DFT results

ωB97M-V//ωB97X-D3(BJ) run on anion dissociation (SiFBrI₂⁻ → SiFBrI + I⁻, gas phase) (remark: not checked against measurements) finished: reaction energy for dissociation at 0 K = 1.62 eV
r2SCAN ΔSCF run on amorphous In-Ga oxide (In:Ga = 1:2), nearest metal to an H on metal at interstitial H (charge -1) (remark: not checked against measurements; a learned potential made the glass; without the cell's charged background, about 0.2 eV higher per unit of positive charge; some sites include a lasting rearrangement of the glass; most sites probably have a lower form) finished: ΔEB(Ga 2p) relative to the Ga average in the defect-free film (mean of 4 sites where the atom is Ga) = -0.37 eV, lowest Ga 2p binding energy shift among 4 Ga sites with respect to the Ga average in the defect-free film = -0.59 eV, highest gallium 2p binding-energy shift among the 4 sites occupied by gallium, with that element's mean in the defect-free film taken as zero = 0.01 eV, ΔEB(In 3d) relative to the In average in the defect-free film (mean of 4 sites where the atom is In) = -0.19 eV, lowest In 3d binding energy shift among 4 In sites with respect to the In average in the defect-free film = -0.69 eV, highest indium 3d binding-energy shift among the 4 sites occupied by indium, with that element's mean in the defect-free film taken as zero = 0.29 eV